Simulation summary

With PBEsol, we obtain for PbCO3 [Pmmn] (on the lattice of BaCO3) (remark: doubtful) an electron effective mass m* of 1.02 mₑ.

Calculations on SbS2 [C2/m] (-1.5% biaxial strain in the (001) plane) with HSE06+D3(BJ) yield a theoretical direct band gap of 2.145 eV.

Calculations on hexagonal radium oxide [P6₃mc, hexagonal] with PBEsol yield an aggregate shear-wave velocity VS of 0.941 km s⁻¹ and a ΘD (elastic) of 105.3 K.

Calculations on hexagonal Gd₃Pt₂AuIn₃ [P6̄2m, hexagonal] with r2SCAN yield a theoretical VBM–CBM gap of 0.00 eV.

Calculations on Ba2GeO4 [I4/mmm] with r2SCAN yield a 50th-percentile optical transition energy of 9.351 eV.

With SevenNet-l3i5 (machine-learned potential), we obtain for trigonal Fe₃PtNi₂ [P3m1, trigonal] a formation energy of 0.04 eV/atom.

Calculations on bcc SF6 [Im-3m] (at 2 GPa) with G0W0+BSE yield an Eb (lowest direct exciton) of 4.449 eV, an energy of the first bright exciton of 10.63 eV and a real part of the complex refractive index at 589 nm with excitonic effects of 1.347.

With PBEsol, we obtain for tetragonal Mn₃Pt [P4̄m2, tetragonal] (-0.8% uniaxial strain along [100]) a c-axis lattice parameter of 3.761 Å, a density ρ of 11.90 g/cm³, an average nearest-neighbor distance of 2.565 Å, a shortest Pt–X distance (X in the first shell) of 2.566 Å, a maximum first-shell bond length around platinum of 2.683 Å and an average Poisson strain of 0.280 %.

With PBEsol, we obtain for Sc5Sb4S [I4/mmm] a B0 of 75 GPa.

Calculations on orthorhombic CaVSe₃ [Pnma, orthorhombic] with r²SCAN+rVV10 yield a volume of 21.7 A^3/atom.

With r2SCAN, we obtain for BaS6 [C2/c] a theoretical direct band gap of 1.364 eV.

Calculations on Ca3Ga3Si2SbO14 [P321] (+1.5% biaxial strain in the (0001) plane) with PBEsol (remark: doubtful) yield a direction-averaged hole mass mh (harmonic mean) of 4.253 mₑ.